[PBEsol] Cd4MgSe2Te3 (R3m, rhombohedral): electron band mass = 0.07 m_0
[HISS] Ag2Ba2Se5Th (C2/m, monoclinic): electron band mass = 0.48 m_0